Computed values

| Compound | Case | Method | Remark | Binding energy (positive if bound) relative to 2 separate atoms of interstitial H 6.5 Å into the amorphous Al2O3 (Fermi level at the VBM of monolayer MoS2) [eV] | Binding energy (positive if bound) relative to 2 separate atoms of interstitial H 6.5 Å into the amorphous Al2O3 (Fermi level at mid-gap of monolayer MoS2) [eV] |
|---|---|---|---|---|---|
| V_O–2H complex near the a-Al₂O₃/monolayer MoS₂ interface | 1.5 Å into the amorphous Al2O3 from interface 1 | r2SCAN+rVV10 | one site in one model; includes a wider rearrangement of the stack; a lower structure may be missing; the passivant doesn't stay bonded at the defect; an unsure charge correction; not checked against measurements | -0.36 | -0.36 |